DFT results

When a neutral vacancy on the W sublattice in WTaSe4 (P-6m2) (24-atom cell, chemical potentials of the pure elements) is calculated with PBE+D3(BJ), the defect formation energy is 4.52 eV.
When a B-for-C substitution in Hf3CN2 (C2/m) (site fraction 1/5) is calculated with r2SCAN meta-GGA, the lattice parameter a is 5.599 Å, the unit-cell edge length b is 9.722 Å, the cell parameter along the c axis is 3.239 Å, the average distance from the dopant site to its 6 nearest neighbors is 2.285 Å and the change in cell volume per atom is 0.743 %.
We ran r²SCAN+rVV10 on SnZrO4 (P-3m1) and found that its computed maximum bandgap in the neighbourhood of the Fermi energy is 2.605 eV and its computed HOMO-LUMO energy gap ΔEHL is 2.605 eV.
We ran DFT-LDA on shandite Sn2Ni3S2 (remark: doubtful) and found that its D(E) averaged from about 0.4 eV below to about 0.4 eV above EF is 0.488 states/eV per atom.